Computed values

formula	symmetry	case	method	remark	result
monoclinic zirconia	P21/c	N_O–Ga_Zr, charge +2, on the O site with 3 Zr at 2.05 to 2.16 Å, atom: Zr with 6 O at 2.03 to 2.25 Å and 1 N at 2.43 Å, 2.2 Å from the defect	r2SCAN ΔSCF	such values missed their lab check, which had only other elements	core-level Zr 3d binding-energy shift (relative to the perfect crystal) 0.30 eV; initial-state part of the Zr 3d shift (relative to the perfect crystal) 0.40 eV; final-state (screening) part of the Zr 3d shift (relative to the perfect crystal) -0.10 eV
zircon-type ZrSiO4	-	V_O–Y_Zr, charge +1, atom: Zr with 7 O at 2.07 to 2.40 Å, 2.4 Å from the defect	PBEsol ΔSCF on r2SCAN geometries	such values missed their lab check, which had only other elements	core-level Zr 3d binding-energy shift (relative to the perfect crystal) 0.49 eV